formula, symmetry, theory, result
Yb2Te4O11, C2/c, r²SCAN, formation enthalpy -1.85 eV/atom
alpha-cesium fluorosulfinate, -, r²SCAN shifted to the HSE06 gap, "direct absorption onset at α = 1 μm⁻¹ 6.20 eV; calculated excess of the optical onset over the energy gap 0.02 eV; direct absorption onset at α = 10 μm⁻¹ 6.31 eV; optical absorption coefficient for vertical transitions at a wavelength of 589 nm 0.00 per μm; ideal solar cell efficiency η (thickness L = 0.5 μm, direct absorption) 0.0 %"
C14H14N2Na2O5, Pc, r²SCAN+rVV10, second-order elastic constant C11 37.5 GPa; second-order elastic constant C12 10.4 GPa; second-order elastic constant C13 12.5 GPa; second-order elastic constant C22 31.1 GPa; second-order elastic constant C23 14.0 GPa; second-order elastic constant C33 25.1 GPa
La4Zn2N, C2/m, r²SCAN, intensity reflection coefficient at 450 nm 51 %; intensity reflection coefficient at 550 nm 60 %; intensity reflection coefficient at 633 nm 63 %; intensity reflection coefficient at 650 nm 63 %
Y3MgC3, Pmma, r²SCAN+rVV10, Y 4d projected DOS at the Fermi level (states/eV per Y atom) 0.41; C 2p projected DOS at the Fermi level (states/eV per C atom) 0.11
CsNbOBr4, C2, r²SCAN+rVV10, electron effective mass along c 1.8 m_0; electron effective mass along the b axis 5.2 m_0; electron effective mass perpendicular to the bc plane 13 m_0
ZrTi2As, Cmcm, r²SCAN, ⟨ε_2^inter⟩ (800–2500 nm) 33
RbPtPb, C2/m, r²SCAN, formation enthalpy -0.32 eV/atom